compound  symmetry  case  functional  remark  result
magnesium aluminate spinel  Fd-3m  point defect Ta_Al  r²SCAN  the spin is unsure  local moment on the Ta atom (charge -1, in its PAW sphere) 1.80 μB
ordered Mg0.5Zn0.5Se  P-4m2  point defect Ta_Zn, an ordered alloy  r2SCAN+rVV10  the spin is unsure  local moment on the Ta atom (charge +1, in its PAW sphere) 1.32 μB; local moment on the Ta atom (charge 0, in its PAW sphere) 1.72 μB; local moment on the Ta atom (charge -1, in its PAW sphere) 1.27 μB